Calculated properties

The band of the Si-O stretch of OH bonded to Hf and Si (mixed with the torsion of OH bonded to Si; 2 modes per cell) at the reacting site before the step Hf-O-H* + SiH3(NiPr2) → Hf-O-SiH3* + HNiPr2 (earlier: HfCl4 binds at O-H and loses Cl as HCl, then H2O replaces the grafted group's Cl with OH, releasing HCl (three times)) on Q³ α-cristobalite SiO$_{2}$(101) surface (4.9 SiOH nm⁻²) (1.6 nm² surface cell) was studied in PBEsol (remark: such values missed their lab check in r2SCAN+rVV10), where its harmonic vibrational frequency (intensity-weighted average) equals 846 1/cm.
The band of the scissor of SiH2 bonded to Cl and Ge (one mode per cell) at the reacting site after the step SiH3Cl(g) → SiH2Cl* + H* (at neighbouring atoms of two dimers in one row (bare Si and bare Ge)) on (2×1) reconstruction of clean Si(001) (2.4 nm² surface cell) was studied in r2SCAN+rVV10 (remark: the product may have lower forms), where its harmonic frequency equals 930 1/cm and its harmonic frequency ω of the deuterated analog (D for H) equals 674 1/cm.